Calculated properties

Crystal  Space group  Functional  Remark  Result  experiment
Al1 Mn2 Si3 Sn3  No. 107  r²SCAN  -  highest magnetic moment on any atom 0.52 μ_B; μ_0M 0.00 T; absolute spin polarisation at the Fermi level 0.00 %; FM stabilisation energy against the most favourable competing order -134 meV per magnetic atom  -
CaNiScO4  P-1  r²SCAN+U  the magnetic order is undecided  highest magnetic moment on any atom 1.62 μ_B; μ_0M 0.15 T; FM stabilisation energy against the most favourable competing order 0.0 meV per magnetic atom  -
Au4 Ni1 S3  No. 1  r²SCAN+rVV10  -  highest magnetic moment on any atom 1.07 μ_B; μ_0M 0.00 T; absolute spin polarisation at the Fermi level 0.00 %; FM stabilisation energy against the most favourable competing order -16 meV per magnetic atom  -
Co4Ni  P213  r²SCAN  -  highest magnetic moment on any atom 2.00 μ_B; μ_0M 1.74 T; absolute spin polarisation at the Fermi level 72 %; FM stabilisation energy against the most favourable competing order 220 meV per magnetic atom  Ni0.2Co0.8 (alloy, hcp, P63/mmc): saturation magnetisation = 1.635 T